{"formula": "Pd6AuZn", "sg": "C2/m", "xc": "r²SCAN", "lightness in the CIE L*a*b* color space": 84, "a*": 0.00, "b*": 5, "C*": 5}
{"formula": "Zn5Ir2", "sg": "C2/c, No. 15", "xc": "r²SCAN", "lightness in the CIE L*a*b* color space": 78, "a*": -2, "b*": 5, "C*": 5}